Calculated properties

* Rb2Li2GeS4 (C2/c): HSE06 theoretical minimum direct energy gap 3.83 eV, theoretical band gap with SOC 3.83 eV